DFT results

Calculations on the (10-10) surface of Mg3La3Pd2In (P-62m) (6.5 Å film) with r2SCAN yield an avg. NN distance r_NN of 2.858 Å, a slab thickness d between the centres of the outermost atoms of 5.332 Å and a shortest interatomic contact of 2.725 Å.
With r2SCAN, we obtain for Nb3Ru (001) (Cmcm) (film 9.0 angstroms in thickness) an avg. NN distance r_NN of 2.700 Å, a slab thickness d between the centres of the outermost atoms of 6.838 Å and a shortest interatomic contact of 2.617 Å.